First-principles data

LAK on r2SCAN geometries gives a Ga atom (with a share of the trapped electrons; neighbours O at 1.86, 1.89 and 1.94 Å; nearest metal In at 2.69 Å; 1.48 Å from the defect) at an O vacancy holding one H (charge -1; as H on metal; the missing O was bonded to 1 In, 1 Ga and 2 Zn; nearest metals Ga at 1.5 Å, In at 1.9 Å, Zn at 2.2 Å, In at 3.0 Å and In at 3.6 Å) in amorphous mixed oxide of indium, gallium and zinc in the atomic proportions 2:1:2 (remark: such values missed their lab check; a learned potential made the glass; metals trap two of the electrons, and in HSE06 such forms are almost never as stable as charge +1; the sign means little, as η is near 1) a ⁷¹Ga quadrupole coupling C_Q (eQV_zz/h) of -16.8 MHz and an EFG asymmetry parameter η of 0.83.
optB88-vdW//rev-vdW-DF2 gives WOCl/W(110) (remark: the same calculation in rev-vdW-DF2 missed its lab check) a binding energy to the surface (negative if bound) of -6.56 eV and a ΔE_f [W(s), HCl(g), H2O(g), H2(g) reference] of -2.79 eV.
rev-vdW-DF2 predicts that N2 on Co/Si-terminated CoSi(100) with 9.4 preadsorbed SiCl per nm² (1.17 nm² surface supercell) (remark: this method missed its lab check on clean surfaces; it binds differently on the clean surface) has a ΔE_ads relative to the clean surface (positive = weaker adsorption) of 0.90 eV.
scalar-relativistic PBE0 predicts that a single gas-phase pair of neutral Ca and Se atoms (lowest-energy electronic solution found, vs. two non-interacting atoms) (remark: not checked against measurements) has an interatomic potential energy U(r) at r = 1.2 Å of 52.15 eV, an interatomic potential energy U(r) at r = 1.3 Å of 34.92 eV, an interatomic potential energy U(r) at r = 1.4 Å of 23.55 eV, an interatomic potential energy U(r) at r = 1.5 Å of 15.71 eV, an interatomic potential energy U(r) at r = 1.6 Å of 9.917 eV and an interatomic potential energy U(r) at r = 1.8 Å of 2.443 eV.
PBE0-D3(BJ)//ωB97X-D3(BJ) gives the gas-phase ion-pair formation e⁻ + Ni(iPr-amd) → Ni⁻ + iPr-amd⁺ (rearranged) + e⁻ (iPr-amd: N,N'-diisopropylacetamidinato) (remark: not checked against measurements) a thermochemical threshold at 0 K of 7.69 eV.
DFT-PBEsol predicts that Au_Co in hcp Co (P63/mmc, No. 194) (remark: the same calculation in RPBE missed its lab check) has a relaxation volume of 7.2 Å3, a dE_f/dε for biaxial strain in the (001) plane, tension positive of -166 meV/% and a dE_f/dε (uniaxial stress ∥ [100], tensile ε > 0) of -49 meV/%.
RPBE//rev-vdW-DF2 predicts that scission of surface-bound Mo(CO)(NO) into surface-bound Mo(NO) and CO on Mo(111) (remark: this method puts whole depositions too far uphill) has a reaction energy at infinite separation of the adsorbed species of 0.16 eV.
r2SCAN+rVV10 gives an O atom (in C10H12HfLaO3; bonded to H and Hf; accepting an H bond from O) of the adsorbed product of the step Hf-O-H* + LaCp3 → Hf-O-La(C5H5)2* + CpH (earlier: HfCl4 binds at O-H and loses Cl as HCl, then H2O replaces the grafted group's Cl with OH, releasing HCl (three times)) on α-cristobalite SiO2(101) slab with single (Q3) silanols at a coverage of 4.9 nm⁻² (coverage 0.61 × 10¹⁴ cm⁻²) (remark: the product may have lower forms) a d(O–H) of 0.96 Å, a d(O–Hf) of 1.99 Å, a r(H···A) as hydrogen-bond acceptor from O–H of 1.86 Å and a Δz above the uppermost heavy atom of the adsorbate-free surface of 1.5 Å.
DFT (r2SCAN) gives a Ga atom (bonded to 4 O; 3.28 Å from the defect) at interstitial H (charge -1; as H on metal; nearest metals Zn at 1.6 Å, Zn at 1.7 Å, In at 2.3 Å, Ga at 3.3 Å and Zn at 3.5 Å) in underdense amorphous InGaZnO4 of density 5.53 g/cm³ (remark: such values missed their lab check; a learned potential made the glass; usually not the lowest form at this charge) a ⁷¹Ga quadrupole coupling C_Q (eQV_zz/h) of 13.3 MHz and an EFG asymmetry parameter η of 0.65.
scalar-relativistic r2SCAN predicts that a single gas-phase pair of neutral Tc and Hf atoms (minimum-energy electronic state among those found) has a highest occupied molecular orbital (HOMO) energy at r = 0.8 Å of -2.49 eV, a highest occupied molecular orbital (HOMO) energy at r = 0.9 Å of -2.68 eV, a highest occupied molecular orbital (HOMO) energy at r = 1 Å of -2.77 eV, a highest occupied molecular orbital (HOMO) energy at r = 1.1 Å of -2.84 eV, a highest occupied molecular orbital (HOMO) energy at r = 1.2 Å of -2.93 eV and a highest occupied molecular orbital (HOMO) energy at r = 1.3 Å of -3.07 eV.
rev-vdW-DF2//r2SCAN+rVV10 predicts that the reaction Cl(g) → Cl(surface) on initially unpassivated, dimerized silicon (100) in the buckled p(2×2) structure, after adsorbing 6.8 chlorine atoms per nm² (surface unit cell of 1.18 nm²) (remark: r2SCAN+rVV10 missed its lab check on metals) has an average reaction energy from zero to this coverage of -4.03 eV.
ωB97X-D3(BJ) gives gaseous GaMe (name: methylgallium) a Hirshfeld charge on Ga of 0.23 e and a charge on the methyl ligand from Hirshfeld population analysis of -0.23 e.
r2SCAN-D4//ωB97X-D3(BJ) gives the gas-phase dissociative ionization e⁻ + Hf(EtCp)(NMe2)2 → Hf(NMe2)2⁺ + EtCp + 2 e⁻ (remark: not checked against measurements) a thermochemical threshold at 0 K of 9.79 eV.
r2SCAN+rVV10 predicts that one Sn atom on free-standing monolayer 1T-TiS2 with one S vacancy in the upper face (remark: this method missed its lab check) has an E_ads at the most favorable site, referenced to the isolated atom, positive for binding of 3.21 eV, a relative energy of the permeation transition state (reference: isolated atom) of 0.08 eV, an energy at the most stable site relative to bulk Sn of 0.18 eV, an energy relative to bulk Sn at the transition state for passing through of 3.47 eV, a relative energy of the deepest site (zero: adatom on pristine sheet) of 0.24 eV and an energy relative to an adatom on the pristine sheet at the transition state for passing through of 3.52 eV.
CCSD(T)//ωB97X-D3(BJ) gives the gas-phase ion-pair formation e⁻ + GaH2(NHtBu) → GaH2⁻ + NHtBu⁺ (rearranged) + e⁻ (remark: not checked against measurements) a thermochemical threshold at 0 K of 7.68 eV.
harmonic transition-state theory on r2SCAN+rVV10//rev-vdW-DF2 gives the step in which adsorbed IrCl(CO)3 and adsorbed AlI3 react to give adsorbed Ir(CO)3 and adsorbed AlClI3 on Al/Ir-terminated IrAl(110) (remark: the same calculation in rev-vdW-DF2 missed its lab check on barriers; a bond is so stretched that an adsorbate may be little more than its pieces; the barrier may be far too high, as the path may not begin at the reactant's lowest pose; only an estimate, as no saddle converged) a log10 of the reverse reaction rate per site in s⁻¹ at unit coverages and 300 °C of -2.9.